r2SCAN meta-GGA run on MoB (I41/amd), dilute Sb solute (remark: it replaces Mo) finished: solution enthalpy at the solid solubility limit = 5.37 eV, solute relaxation volume = 5.7 Å³ per solute atom
r2SCAN meta-GGA run on Zr2InN MAX phase, isolated Cu solute atom (remark: it replaces In) finished: solution enthalpy at the solid solubility limit = 0.85 eV, solute relaxation volume = -4.2 Å³ per solute atom
r2SCAN meta-GGA run on inverse perovskite Ti3InN, isolated Zr solute atom (remark: it replaces Ti) finished: solution enthalpy at the solid solubility limit = 0.34 eV, solute relaxation volume = 6.4 Å³ per solute atom
r2SCAN meta-GGA run on ScRh3Si7 (R-3c), isolated Sb solute atom (remark: it replaces Sc) finished: solution enthalpy at the solid solubility limit = 2.04 eV, solute relaxation volume = 5.9 Å³ per solute atom
r2SCAN meta-GGA run on hexagonal Mn3Sn, isolated Te solute atom (remark: it replaces Sn) finished: solution enthalpy at the solid solubility limit = 1.36 eV, solute relaxation volume = 2.1 Å³ per solute atom
r2SCAN meta-GGA run on MnP-type NiSi (Pnma), dilute B solute on Si's site finished: solution enthalpy at the solid solubility limit = 1.05 eV, solute relaxation volume = -6.6 Å³ per solute atom
r2SCAN meta-GGA run on Ti3WN4 (Pm-3m), isolated Nb solute atom (remark: it replaces W) finished: solution enthalpy at the solid solubility limit = -0.72 eV, solute relaxation volume = 1.7 Å³ per solute atom
r2SCAN meta-GGA run on CrNb4S8 (P63/mmc), isolated Mn solute atom (remark: it replaces Cr) finished: solution enthalpy at the solid solubility limit = 0.12 eV, solute relaxation volume = 4.7 Å³ per solute atom, solute magnetic moment = 4.0 μB
r2SCAN meta-GGA run on SrPtGe (P213), isolated As solute atom (remark: it replaces Ge) finished: solution enthalpy at the solid solubility limit = 0.10 eV, solute relaxation volume = -1.4 Å³ per solute atom
r²SCAN+rVV10 run on Sb8Te9 (R-3m), isolated Bi solute atom (remark: it replaces Sb) finished: solution enthalpy at the solid solubility limit = 0.04 eV, solute relaxation volume = 2.2 Å³ per solute atom
r2SCAN meta-GGA run on Mn2CoSn (Imm2), dilute Ca solute (remark: it replaces Co) finished: solution enthalpy at the solid solubility limit = 2.41 eV, solute relaxation volume = 21.4 Å³ per solute atom
r2SCAN meta-GGA run on SrRh2Ga2 (Fddd), isolated Y solute atom (remark: it replaces Sr) finished: solution enthalpy at the solid solubility limit = 0.68 eV, solute relaxation volume = -6.1 Å³ per solute atom
r2SCAN meta-GGA run on chromium tetraboride (Pnnm), dilute Sr(Cr) finished: solution enthalpy at the solid solubility limit = 13.48 eV, solute relaxation volume = 17.0 Å³ per solute atom
r2SCAN meta-GGA run on gamma′-Cu3Al, isolated Nb solute atom (remark: it replaces Al) finished: solution enthalpy at the solid solubility limit = 1.26 eV, solute relaxation volume = 5.1 Å³ per solute atom
r2SCAN meta-GGA run on C49 TiSi2 (Cmcm), dilute Al solute (remark: it replaces Si) finished: solution enthalpy at the solid solubility limit = 0.02 eV, solute relaxation volume = 2.2 Å³ per solute atom
r2SCAN meta-GGA run on CsCl-type TiRe, isolated Al solute atom (remark: it replaces Re) finished: solution enthalpy at the solid solubility limit = -0.04 eV, solute relaxation volume = 2.2 Å³ per solute atom